HSE06 hybrid DFT run on gallium aluminum arsenide (Ga2AlAs3) (space group Cc, no. 9), neutral Al self-interstitial, 48 atoms per supercell finished: calculated widest band gap in the vicinity of the Fermi level = 0.904 eV, calculated energy gap between occupied and unoccupied states = 0.000 eV
r2SCAN meta-GGA run on intermetallic MnNiCu2 (space group I-4m2, no. 119) finished: net magnetic moment μ = 1.09 μ_B/atom
rSCAN run on scandium platinum germanide (ScPt2Ge) (space group Cmcm, no. 63) finished: density of states N(E) averaged over approximately EF ± 0.4 eV = 0.286 states/eV per atom
r2SCAN+D3(BJ) run on orthorhombic CuGeO3 (space group Pmma), sheet, 2 layers (remark: not the ground state) finished: ionization potential (IP) = 6.71 eV